First-principles data

TiPtSi (Pnma) | GGA-PBE | ΔE_f -1.01 eV per atom
LiAlTe2 (P3m1) | r²SCAN | ΔE_f -0.74 eV per atom
Ba3Sn2O5(OH)4 (C2) | r²SCAN+rVV10 | ΔE_f -2.13 eV per atom
Na4MgO3 (P-1) | r²SCAN | ΔE_f -1.70 eV per atom